First-principles data

optPBE-vdW predicts that C4H4BI3N2 (space group #2) (remark: doubtful: it includes the strain energy of another functional's geometry) has an E_f of -0.2 eV atom⁻¹.
HSE06 predicts that Pb4CdTe5 (space group #139) has a calculated minimum vertical band gap of 1.306 eV and a median optical transition energy E_med of 2.500 eV.
PET-OMat-S (machine-learned potential) predicts that Cs2HfCl4Br2 (space group #12) has an E_f of -2.1 eV atom⁻¹.
r2SCAN predicts that AlPd3 (space group #221) (remark: doubtful: it includes the strain energy of another functional's geometry) has an E_f of -0.6 eV atom⁻¹.